Computed values

Calculations on electrons in BiAuSeS in R3m with HSE06+SOC yield a Seebeck coefficient at 600 K (doping 1e+18 per cm³) of -446 μV/K, a Seebeck coefficient at 600 K (doping 1e+19 per cm³) of -259 μV/K and a Seebeck coefficient at 600 K (doping 1e+20 per cm³) of -105 μV/K.
Calculations on holes in Ag2PdP2O7 in C2/c, no. 15 with HSE06+SOC yield a Seebeck coefficient at 600 K (doping 1e+18 per cm³) of 725 μV/K, a Seebeck coefficient at 600 K (doping 1e+19 per cm³) of 526 μV/K, a Seebeck coefficient at 600 K (doping 1e+20 per cm³) of 330 μV/K and a Seebeck coefficient at 600 K (doping 1e+21 per cm³) of 144 μV/K.
With HSE06+SOC, we obtain for n-type carriers in YAlS3 in Pnma, no. 62 a Seebeck coefficient at 600 K (doping 1e+18 per cm³) of -707 μV/K, a Seebeck coefficient at 600 K (doping 1e+19 per cm³) of -508 μV/K, a Seebeck coefficient at 600 K (doping 1e+20 per cm³) of -313 μV/K and a Seebeck coefficient at 600 K (doping 1e+21 per cm³) of -134 μV/K.
Calculations on holes in NbO(PO4) in Pna21 with r²SCAN+SOC yield a Seebeck coefficient at 600 K (doping 1e+18 per cm³) of 762 μV/K, a Seebeck coefficient at 600 K (doping 1e+19 per cm³) of 563 μV/K, a Seebeck coefficient at 600 K (doping 1e+20 per cm³) of 365 μV/K and a Seebeck coefficient at 600 K (doping 1e+21 per cm³) of 169 μV/K.
With HSE06+SOC, we obtain for n-type carriers in Y4N2Te2Se in C2/m, no. 12 a Seebeck coefficient at 600 K (doping 1e+18 per cm³) of -632 μV/K, a Seebeck coefficient at 600 K (doping 1e+19 per cm³) of -434 μV/K, a Seebeck coefficient at 600 K (doping 1e+20 per cm³) of -241 μV/K and a Seebeck coefficient at 600 K (doping 1e+21 per cm³) of -55 μV/K.
With r²SCAN+SOC, we obtain for holes in Tl2PbZrS4 in C2/c (remark: The undoped crystal's own electrons and holes change the coefficient by 10 μV/K or more up to 10¹⁸ per cm³ at 900 K, and the second set's often at heavier doping and lower temperature too. Those values hang on the gap, and on giving electrons and holes the same relaxation time. r2SCAN usually makes a gap too narrow. HSE06 gives these bands a gap of 1.19 eV) a Seebeck coefficient at 600 K (doping 1e+18 per cm³) of 474 μV/K, a Seebeck coefficient at 600 K (doping 1e+19 per cm³) of 280 μV/K, a Seebeck coefficient at 600 K (doping 1e+20 per cm³) of 120 μV/K and a Seebeck coefficient at 600 K (doping 1e+21 per cm³) of 57 μV/K.
Calculations on electrons in Zn2SiO4 in I-42d with r²SCAN+SOC yield a Seebeck coefficient at 600 K (doping 1e+18 per cm³) of -451 μV/K, a Seebeck coefficient at 600 K (doping 1e+19 per cm³) of -257 μV/K and a Seebeck coefficient at 600 K (doping 1e+20 per cm³) of -96 μV/K.
Calculations on electrons in BaZr2O5 in C2/m with HSE06+SOC yield a Seebeck coefficient at 600 K (doping 1e+18 per cm³) of -604 μV/K, a Seebeck coefficient at 600 K (doping 1e+19 per cm³) of -406 μV/K, a Seebeck coefficient at 600 K (doping 1e+20 per cm³) of -215 μV/K and a Seebeck coefficient at 600 K (doping 1e+21 per cm³) of -61 μV/K.